Computed values

[PBEsol on r2SCAN geometries] Mo interstitial in a-TaC, relaxed from the largest voids, mean over sites (remark: the same calculation in r2SCAN missed its lab check; a learned potential made the glass; a lower path may be missing; an estimate, as the glass settled further at some sites; the glass settled further at some sites; single hops understate the barrier to diffusion): solution energy at the saddle point of the lowest-barrier hop, relative to bulk Mo = 1.21 eV
[DFT-r2SCAN] GaN (gallium nitride), Ge–Be complex (Ge_Ga–Be_Ga), in its lowest form at each charge (remark: not checked against measurements): relaxation volume in charge state 0 = -8.2 Å³, formation energy sensitivity to equibiaxial tensile strain in the (001) plane for the defect with charge 0, ∂E_form/∂ε = 164 meV/%, strain derivative of the defect formation energy for uniaxial stress along [100] (tensile strain positive), charge state 0, minimum over defect orientations = 54 meV/%, highest slope of formation energy vs. tensile strain among defect orientations, uniaxial stress along [100], charge 0 = 56 meV/%